Calculated properties

Y3Rh4Si4 (Immm) by r²SCAN → electrons per atom (filled shells, Y 4d) 1.9, band centre from the Fermi level (filled shells, Y 4d) -2.70 eV, electrons per atom (filled shells, Rh 4d) 8.4, band centre from the Fermi level (filled shells, Rh 4d) -3.05 eV, electrons per atom (filled shells, Si 3p) 2.9, band centre from the Fermi level (filled shells, Si 3p) -3.48 eV
MnGeOS (P4/nmm) by r²SCAN → electrons per atom (filled shells, O 2p) 5.2, band centre from the Fermi level (filled shells, O 2p) -5.69 eV, electrons per atom (filled shells, S 3p) 4.5, band centre from the Fermi level (filled shells, S 3p) -4.93 eV
Ce(BH4)3 (Fm-3c) by r²SCAN → electrons per atom (filled shells, H 1s) 0.9, band centre from the valence band top (filled shells, H 1s) -4.99 eV
orthorhombic La8In3Ga (Cmc21) by r²SCAN → electrons per atom (filled shells, La 5d) 2.2, band centre from the Fermi level (filled shells, La 5d) -1.36 eV, electrons per atom (filled shells, La 4f) 0.1, band centre from the Fermi level (filled shells, La 4f) -0.88 eV, electrons per atom (filled shells, In 5s) 1.2, band centre from the Fermi level (filled shells, In 5s) -5.33 eV
trigonal KTlBaF6 (P-31c) by r²SCAN → electrons per atom (filled shells, K 3p) 6.0, band centre from the valence band top (filled shells, K 3p) -9.32 eV, electrons per atom (filled shells, Tl 6s) 0.6, band centre from the valence band top (filled shells, Tl 6s) -4.09 eV, electrons per atom (filled shells, Tl 6p) 0.5, band centre from the valence band top (filled shells, Tl 6p) -1.99 eV
orthorhombic UMnB4 (Pbam) by r²SCAN → electrons per atom (filled shells, U 6d) 2.8, band centre from the Fermi level (filled shells, U 6d) -4.44 eV, electrons per atom (filled shells, U 5f) 2.8, band centre from the Fermi level (filled shells, U 5f) -1.07 eV, electrons per atom (filled shells, Mn 3d) 5.7, band centre from the Fermi level (filled shells, Mn 3d) -2.31 eV
orthorhombic Y3Ru2Si3 (Cmcm) by r²SCAN → electrons per atom (filled shells, Y 4d) 2.1, band centre from the Fermi level (filled shells, Y 4d) -2.25 eV, electrons per atom (filled shells, Ru 4d) 7.5, band centre from the Fermi level (filled shells, Ru 4d) -2.41 eV, electrons per atom (filled shells, Si 3p) 2.9, band centre from the Fermi level (filled shells, Si 3p) -2.90 eV
tetragonal MgNiRh2B (P4/mmm) by r²SCAN → electrons per atom (filled shells, Ni 3d) 8.8, band centre from the Fermi level (filled shells, Ni 3d) -1.93 eV, electrons per atom (filled shells, Rh 4d) 8.4, band centre from the Fermi level (filled shells, Rh 4d) -2.48 eV, electrons per atom (filled shells, B 2p) 2.6, band centre from the Fermi level (filled shells, B 2p) -4.45 eV